Pt2AuAg3 (P-3m1)
functional: PBEsol
lowest zone-center optical phonon frequency (negative if imaginary): 60.23 1/cm

MgMn4O8 (C2), N incorporated on the O sublattice (site 4 of 4), 1 of 16 replaced
functional: HSE06
calculated largest Eg near the Fermi energy: 1.750 eV
calculated energy gap between occupied and unoccupied states: 1.750 eV
total spin magnetic moment of the cell: 1 Bohr magnetons
largest atomic spin magnetic moment: 3.695 Bohr magnetons

HfNi2B2 (I4/mmm), Ti incorporated on the Hf sublattice, 1 of 5 replaced
functional: PET-OMAD-S (machine-learned potential)
substitutional energy: 0.3 eV

ordered Mg0.25Cd0.5Zn0.25Se (11-20) (P3m1), 4.2 Å thin film
functional: HSE06
nearest-neighbor distance averaged over all atoms: 2.490 Å
distance between the top and bottom atomic planes of the slab: 2.668 Å
shortest nearest-neighbor distance: 2.390 Å

La2Pt3InSi4 (P-4m2)
functional: PBEsol
DOS within ~0.4 eV of EF: 0.313 states/eV per atom

MoIr3Al2 (1 1 0) (P4/mmm), 6.1 Å thin film
functional: HSE06
calculated VBM–CBM gap: 0.0 eV

BaAuSbSe3 (P21/m), P substituting for Sb, 1 in 4
functional: HSE06
DOS within ~0.4 eV of EF: 0.084 states/eV per atom

Hf2RuRh (1 1 0) (P4/mmm), 6.8 Å thin film
functional: LDA
remark: doubtful: it includes the strain energy of another functional's geometry
E_surf: 2.2 J m⁻²

copper aluminum diselenide (P42/m), neutral Al vacancy defect, 32-atom supercell
functional: HSE06
remark: doubtful: the cell, or its vacuum, may be too small for this result
calculated largest Eg near the Fermi energy: 2.567 eV
experiment: undoped CuAlSe2 (chalcopyrite, I-42d): band gap = 2.67 eV

Mo2CrIr5 (Amm2), neutral Mo on the Ir site (site 2 of 3), 32-atom supercell, referenced to the pure elements
functional: MS0
remark: doubtful: it includes the strain energy of another functional's geometry
formation energy: 0.9 eV

Fe3PtNi3 (I4mm)
functional: HSE06
net magnetic moment μ: 1.8 μB per atom

VRh3 (Pm-3m), Zr incorporated on the vanadium sublattice, 1 of 8 replaced
functional: vdW-DF-cx
remark: doubtful: it includes the strain energy of another functional's geometry
substitutional energy: -1.1 eV